{"compound": "vanadous chloride", "space_group": "Pmma", "method": "hybrid DFT (HSE06)", "magnetization M [μ_B/atom]": 0.00}
{"compound": "BaPdP2 (barium palladium phosphide)", "space_group": "Cmcm", "method": "DFT (PBEsol)", "magnetization M [μ_B/atom]": 0.00}
{"compound": "CrMoO4", "space_group": "Cm", "method": "r2SCAN+U", "mean atomic volume [Å^3/atom]": 10.6}
{"compound": "Tl2CoBr4 (thallium cobalt bromide)", "space_group": "P2_1/m", "method": "r2SCAN+rVV10", "formation enthalpy [eV atom⁻¹]": -0.82}